At the DFT (r2SCAN) level, HfMgPt<sub>4</sub>Si<sub>2</sub> in Amm2, No. 38 shows a mean Bader effective charge Q<sub>B</sub> of Mg of 1.67 e, a mean Bader effective charge Q<sub>B</sub> of Hf of 1.92 e, a mean Bader effective charge Q<sub>B</sub> of Pt of -1.35 e and a mean Bader effective charge Q<sub>B</sub> of Si of 0.90 e. At the r²SCAN+rVV10 level, Na3BaSr2BiAs2 in Amm2 shows a mean Bader effective charge Q<sub>B</sub> of Na of 0.77 e, a mean Bader effective charge Q<sub>B</sub> of Ba of 1.22 e, a mean Bader effective charge Q<sub>B</sub> of Sr of 1.38 e, a mean Bader effective charge Q<sub>B</sub> of Bi of -2.10 e and a mean Bader effective charge Q<sub>B</sub> of As of -2.09 e. According to DFT (r2SCAN), Cu<sub>3</sub>InY<sub>4</sub> in Pmm2, No. 25 has a mean Bader effective charge Q<sub>B</sub> of Y of 1.49 e, a mean Bader effective charge Q<sub>B</sub> of Cu of -1.48 e and a mean Bader effective charge Q<sub>B</sub> of In of -1.53 e. At the DFT (r2SCAN) level, CrRu4Al3 in P4/mmm shows a mean Bader effective charge Q<sub>B</sub> of Cr of 0.88 e, a mean Bader effective charge Q<sub>B</sub> of Ru of -1.76 e and a mean Bader effective charge Q<sub>B</sub> of Al of 2.06 e. According to r²SCAN+U, F<sub>6</sub>FrInMn in Imma, No. 74 has a mean Bader effective charge Q<sub>B</sub> of Fr of 0.96 e, a mean Bader effective charge Q<sub>B</sub> of Mn of 1.66 e, a mean Bader effective charge Q<sub>B</sub> of In of 2.20 e and a mean Bader effective charge Q<sub>B</sub> of F of -0.80 e. According to DFT (r2SCAN), Al<sub>2</sub>Pd<sub>3</sub>Zr<sub>3</sub> in P6<sub>3</sub>/mcm, No. 193 has a mean Bader effective charge Q<sub>B</sub> of Zr of 1.38 e, a mean Bader effective charge Q<sub>B</sub> of Pd of -2.09 e and a mean Bader effective charge Q<sub>B</sub> of Al of 1.07 e. According to DFT (r2SCAN), Mo<sub>4</sub>Ta<sub>3</sub>W in P4/mmm, No. 123 has a mean Bader effective charge Q<sub>B</sub> of Ta of 0.58 e, a mean Bader effective charge Q<sub>B</sub> of W of -0.11 e and a mean Bader effective charge Q<sub>B</sub> of Mo of -0.41 e. According to r²SCAN+rVV10, HgCdS2 in P3m1 has a mean Bader effective charge Q<sub>B</sub> of Hg of 0.60 e, a mean Bader effective charge Q<sub>B</sub> of Cd of 0.94 e and a mean Bader effective charge Q<sub>B</sub> of S of -0.77 e.